- monoclinic hafnium dioxide, Re-for-Hf substitution (Re_Hf), charge +3: r2SCAN (remark: such values missed their lab check, which had only other elements; the frozen core may make Hf's shifts 10 to 20% too large) initial-state Hf 4f core-level shift ΔEB with respect to the perfect crystal for the atom at 3.4 Å from the defect centre 0.75 eV, mean initial-state Hf 4f binding energy shift from the pristine crystal for 2 atoms at 3.5 Å from the defect centre, 3rd highest in value of 3 inequivalent sets there 0.52 eV, initial-state Hf 4f core-level binding energy shift relative to the pristine crystal for an atom 3.5 Å from the defect center (2nd highest value among 3 inequivalent site types at that distance) 0.58 eV, hafnium 4f initial-state chemical shift in binding energy, referenced to the perfect host and averaged over the 2 atoms in the highest-valued of 3 distinct sets located 3.5 Å from the centre of the defect 0.68 eV, initial-state Hf 4f core-level shift ΔEB with respect to the perfect crystal for the atom at 3.6 Å from the defect centre 0.58 eV, initial-state Hf 4f core-level shift ΔEB with respect to the perfect crystal for the atom at 4.0 Å from the defect centre 0.77 eV